Compound, Symmetry, Method, Remark, Mixing enthalpy with respect to P-3m1 TaSe2 and P-3m1 TaTe2 [meV per atom]
Ta4Te5Se3, Cm, optB86b-vdW, doubtful: it includes the strain energy of another functional's geometry, 7.155
Ta4TeSe7, P3m1, LDA, doubtful: it includes the strain energy of another functional's geometry, 6.033